DFT results

The band of the antisymmetric N-H stretch of hydrogen-bonded NH2 bonded to Si (one mode per cell) at the reacting site after the step N-H* + SiMe3(NMe2) → N-SiMe3* + HNMe2 on a-Si3N4 surface (4.3 NH2 nm⁻², 4.3 NH nm⁻²) (supercell cross-section 1.2 nm²) was studied in DFT-PBEsol (remark: such values missed their lab check in r2SCAN+rVV10; one small patch, and a learned potential made the glass; the product may have lower forms), where its harmonic normal-mode frequency equals 3501 1/cm. Within DFT (r2SCAN), a Li–Pt defect pair (Li_i–Pt_Si) in Si (net charge 0, Cs with pseudo-C3v symmetry) (remark: the ground state's spin is unsure; may depend on the cell's size and k-points) is found to have an average distance between the defect Li atom and 3 neighboring Si atoms of 2.448 angstrom and a net μ_spin of 1 Bohr magnetons.